| Crystal | Symmetry | System | Theory | ε_⊥ (normal to the (110) plane) [%] |
|---|---|---|---|---|
| LaYCu2Sb4 | P4mm, #99 | -1.2% (110) biaxial strain | PBEsol | 0.758 |